Calculated properties

## sapphire (Al₂O₃), magnesium-for-aluminum substitution, charge 0, spin 1/2, about C1 symmetry, nucleus: Al with 6 O at 1.85 to 1.95 Å, 1.94 Å from the atom with the most spin
r²SCAN on HSE06 geometries results
quadrupole coupling constant CQ(²⁷Al): 3.52 MHz
N↑ − N↓ in the atom's Voronoi cell: -0.005 electrons